Q: What does DFT (PBEsol) give for orthorhombic ordered PtGe0.25Si0.75 in Pmc2_1, #26?
A: The energy of formation is -0.67 eV per atom.

Task: estimate the PBE+D3(BJ) result for monoclinic LiBiCl4 in C2/m, #12.
Answer: energy of formation -1.37 eV per atom